DFT results

compound & symmetry & functional & volume-normalized absorption cross section of a small nanosphere in water (400–700 nm) [μm²/μm³] & volume-normalized absorption cross section of a small nanosphere in water (700–1350 nm) [μm²/μm³] \\
\hline
orthorhombic Zr2As & Pnma & r2SCAN & 15 & 4.9 \\
Ca2NiIrN2 & P42/mnm & r2SCAN & 26 & 6.8 \\
monoclinic Ca2GaSn & P2_1/m & r2SCAN & 14 & 5.3 \\
orthorhombic Zr2Rh5Ir & Pbam & r2SCAN & 11 & 3.4 \\
Ba4ZnIn3 & P4/mmm & r2SCAN & 37 & 6.7 \\
MgCuAgZn & F-43m & r2SCAN & 21 & 0.71 \\
Y3IrAg & Fmmm & r2SCAN & 22 & 5.7 \\
tetragonal Sc4TaRh5 & P4/mmm & r2SCAN & 20 & 6.2 \\
tetragonal SrCu9Si2 & I4_1/amd & r2SCAN & 22 & 3.8 \\
monoclinic La2MgIr2 & C2/c & r2SCAN & 13 & 4.9 \\
tetragonal MoCoNi2 & I-4m2 & r2SCAN & 6.5 & 2.7 \\
tetragonal Ca4AgSn3 & P4/mmm & r2SCAN & 25 & 7.0 \\
orthorhombic Pd8Ga2Te & Immm & r2SCAN & 20 & 4.9 \\
orthorhombic TiNbO4 & Cmmm & r²SCAN+U & 3.9 & 14 \\
cubic ZrCo4Al & F-43m & r2SCAN & 13 & 4.2 \\
tetragonal ScCu4Zn2 & I4/mmm & r2SCAN & 21 & 4.0 \\
tetragonal Ti5Rh4Cu & P4/mmm & r2SCAN & 12 & 7.0 \\
tetragonal WMo2 & I4/mmm & r2SCAN & 9.1 & 4.9 \\
tetragonal Ba2In7Ge & P-4m2 & r2SCAN & 13 & 4.5 \\
Y2AlSiC & P21/m & r2SCAN & 14 & 5.1 \\
tetragonal SrRhAs & I4_1md & r2SCAN & 26 & 7.5 \\
tetragonal YMg2Ag3 & P4/mmm & r2SCAN & 31 & 3.6 \\
Sr2AgAu4Al3 & P-4m2 & r2SCAN & 29 & 3.7 \\
orthorhombic Sr2Zn5Sn & Cmcm & r2SCAN & 19 & 5.5 \\